First-principles data

crystal, space group, system, method, remark, result
amorphous ternary oxide containing indium and zinc in a mole ratio of 2 to 1, -, "O atom (neighbours In at 2.11 Å (which has 5 O), In at 2.17 Å (6 O), In at 2.26 Å (5 O), Zn at 2.27 Å (5 O)), melt-quench model no. 5, without defects", r²SCAN ΔSCF, not checked against measurements; a learned potential made the glass, O 1s XPS binding energy shift vs. the mean over O atoms in the defect-free film -0.21 eV
amorphous ternary oxide containing indium and zinc in a mole ratio of 1 to 3, -, "O atom (neighbours Zn at 1.90 Å (which has 4 O), Zn at 1.98 Å (4 O), Zn at 2.04 Å (4 O), Zn at 2.05 Å (5 O)), melt-quench model no. 5, without defects", HSE06 ΔSCF on r²SCAN geometries, not checked against measurements; a learned potential made the glass, O 1s XPS binding energy shift vs. the mean over O atoms in the defect-free film -0.26 eV
monoclinic HfO₂, No. 14, "Sc–Mg defect pair (Sc_Hf–Mg_Hf), charge -1, atom: O with 1 O at 1.50 Å, 1 Mg at 2.05 Å and 1 Hf at 2.20 Å, 2.1 Å from the defect", HSE06 ΔSCF on r²SCAN geometries, such values missed their lab check, O 1s BE shift referenced to the same crystallographic site in the pristine host 2.09 eV; O 1s BE shift referenced to the mean over O sites in the pristine host 1.83 eV
HfZrO4, Pc, "W on Hf's site next to a vacancy of O, polar orthorhombic phase, Hf and Zr in alternate (001) planes, charge -2, on the O site with 2 Zr at 2.04 to 2.16 Å and 1 Hf at 2.13 Å, atom: O with 1 W at 2.04 Å, 1 Zr at 2.10 Å and 1 Hf at 2.13 Å, 2.0 Å from the defect", PBEsol ΔSCF on r²SCAN geometries, such values missed their lab check, O 1s BE shift referenced to the same crystallographic site in the pristine host -0.30 eV; O 1s BE shift referenced to the mean over O sites in the pristine host -0.53 eV
"Ru(0001), with a quarter layer of O in hcp hollows (2×2)", -, "O atom (bonded to C, and to Ru of the surface; one of 3 alike) of intact adsorbed Co(CO)3(NO), coverage 0.99 per nm²", PBEsol ΔSCF on r²SCAN+rVV10 geometries, not checked against measurements, ΔBE(O 1s) vs. O bonded to C in Co(CO)₃(NO)(g) (adsorbate-free surface work function Φ added) -3.65 eV
hydroxylated hexagonal La₂O₃(0001) with a surface OH concentration of 10.0 × 10¹⁴ cm⁻², -, "O atom (in AlClHO; bonded to H and Al; accepting an H bond from O) of the adsorbed product of the step O-AlMeCl* + H2O → O-AlCl(OH)* + CH4 (earlier: AlMe2Cl monomer binds at O-H and loses Me as CH4), 0.83 nm⁻² coverage", PBEsol ΔSCF on r²SCAN+rVV10 geometries, "its lab check passed, but had no case like this; one of several forms of this termination; the surface is metastable, as it has a lower form; the substrate's O line converged slowly; the product may have lower forms; a little less sure, as it converged slowly", O 1s binding energy shift relative to the substrate peak 3.27 eV
a-Hf₀.₅Zr₀.₅O₂ on a-SiO₂, -, O atom (bonded to 3 Zr at 2.02 to 2.09 Å; 2.3 Å from the defect's centre; 5.2 Å into the amorphous Hf0.5Zr0.5O2 from the interface) at an O vacancy (charge 0; 5.6 Å into the amorphous Hf0.5Zr0.5O2 from the interface) in a stack, HSE06 ΔSCF, atoms' shifts narrowly missed their lab check; one small model of the interface; includes a wider rearrangement of the stack, change in the same atom's O 1s binding energy on introducing the defect 0.03 eV
HfO₂ on (0001) GaN, -, O atom (bonded to 1 Ga at 1.97 Å and 2 Hf at 2.05 to 2.11 Å; 2.3 Å from the defect's centre; 1.0 Å into the amorphous HfO2 from the interface at the Ga face (0001) of GaN) at an O vacancy (charge +2; 2.5 Å into the amorphous HfO2 from the interface at the Ga face (0001) of GaN) in a stack, r²SCAN ΔSCF on HSE06 geometries, atoms' shifts narrowly missed their lab check; one small model of the interface, core-level shift (CLS) of O 1s from its mean binding energy inside the pristine (defect-free) amorphous HfO₂ 0.83 eV
wurtzite AlN, No. 186, "O–Li defect pair (O_N–Li_Al), charge -1, atom: O with 3 Al at 1.85 to 1.86 Å and 1 Li at 2.18 Å, part of the defect", r²SCAN ΔSCF, such values missed their lab check, "O 1s binding energy minus that of oxygen substituting for nitrogen in charge state +1 -1.74 eV; O 1s BE shift due to initial-state effects, relative to the O-on-N defect at q = +1 -1.95 eV; final-state relaxation contribution to the O 1s BE shift (reference: O on the N sublattice at charge +1) 0.21 eV"
amorphous 1:2:1 indium-gallium-zinc oxide, -, "O atom (neighbours Ga at 1.85 Å (which has 4 O), In at 2.12 Å (5 O), In at 2.12 Å (4 O); 3.14 Å from the defect) at an O vacancy holding one H (charge +1; as H on metal; the missing O was bonded to 2 In and 1 Ga; nearest metals Ga at 1.9 Å, In at 2.3 Å, In at 2.3 Å, Zn at 3.0 Å and In at 3.7 Å)", r²SCAN ΔSCF, "not checked against measurements; a learned potential made the glass; without the cell's charged background, about 0.2 eV higher per unit of positive charge", O 1s XPS binding energy shift vs. the mean over O atoms in the defect-free film 0.04 eV
hydroxylated α-Al₂O₃(0001) surface with 15.3 bridging OH groups per nm², -, "O atom (in C4H10AlO2; bonded to C and Al; one of 2 alike) of the adsorbed product of the step O-AlMe(OiPr)* + H2O2 → O-Al(OMe)(OiPr)* + H2O (earlier: AlMe2(OiPr) monomer binds at O-H and loses Me as CH4), 0.73 nm⁻² coverage", PBEsol ΔSCF on r²SCAN+rVV10 geometries, not checked against measurements; the product may have lower forms, O 1s core-level shift (CLS) referenced to the O with bonded neighbors C and Al in the free Me2Al(OiPr) molecule -1.79 eV
amorphous Ga-Zn oxide (Ga:Zn = 1:1), -, "O atom (neighbours Ga at 1.80 Å (which has 4 O), Ga at 1.88 Å (4 O), Zn at 1.95 Å (5 O)), defect-free, quenched sample 4", HSE06 ΔSCF on r²SCAN geometries, not checked against measurements; a learned potential made the glass, O 1s XPS binding energy shift vs. the mean over O atoms in the defect-free film 0.06 eV